Q: What does PBEsol give for Rb2LiAgThO4 (Cm)?
A: The average volume per atom is 17 Å³/atom.